Calculated properties

- amorphous In-Ga-Zn-O (In:Ga:Zn = 3:2:1), 10 O atoms (those within 4 Å of the defect) at an O vacancy (charge 0; the missing O was bonded to 1 Ga and 3 Zn; nearest metals Zn at 1.6 Å, Ga at 1.7 Å, Zn at 2.3 Å, Zn at 2.5 Å and In at 3.2 Å): r2SCAN meta-GGA (remark: not checked against measurements; a learned potential made the glass) mean initial-state O 1s binding-energy shift (relative to the same atoms without the defect) 0.06 eV
- Zn2SnO4 (P4122) with Si on 6.25% of the Sn sites (7.7×10²⁰ cm⁻³), periodic array of neutral dopants, at the undoped r2SCAN lattice, no spin-orbit coupling: LAK on r²SCAN geometries (remark: not checked against measurements) number of free carriers per dopant in the host's bands 0.00